DFT results

compound; space group; theory; result; lab value
indium yttrium aluminum nitride (InYAl2N4); Pm, No. 6; PET-OMat-S (machine-learned potential); "polycrystalline shear modulus in the Voigt-Reuss-Hill approximation 64.51 GPa; polycrystalline Young's modulus (Hill) 167.4 GPa; ν_H 0.298; polycrystalline P-wave velocity 6.799 km/s; speed of sound (shear waves, polycrystal) 3.649 km/s; Θ_D (elastic) 510.2 K"; -
Pb2HfRuO6; C2/m; SevenNet-l3i5 (machine-learned potential); "polycrystalline shear modulus in the Voigt-Reuss-Hill approximation 43.91 GPa; polycrystalline Young's modulus (Hill) 121.5 GPa; ν_H 0.384; polycrystalline P-wave velocity 4.877 km/s; speed of sound (shear waves, polycrystal) 2.116 km/s; Θ_D (elastic) 299.8 K"; -
ordered MgCdPBr0.5Cl0.5; C2, No. 5; PET-OMAD-S (machine-learned potential); "polycrystalline shear modulus in the Voigt-Reuss-Hill approximation 10.07 GPa; polycrystalline Young's modulus (Hill) 26.80 GPa; ν_H 0.331; polycrystalline P-wave velocity 3.404 km/s; speed of sound (shear waves, polycrystal) 1.712 km/s; Θ_D (elastic) 190.0 K"; -
aluminum nitride (AlN); -; DFT (PBE); "polycrystalline shear modulus in the Voigt-Reuss-Hill approximation 121.1 GPa; polycrystalline Young's modulus (Hill) 300.3 GPa; C11 370.1 GPa; C12 126.5 GPa; C13 95.85 GPa"; shear modulus = 131 GPa (ceramic, average over several tests, plate impact tests), Young's modulus = 340 GPa (ceramic, 98% AlN), C11 = 410 GPa (wurtzite, 300 K), C12 = 140 GPa, C13 = 100 GPa (wurtzite, 300 K)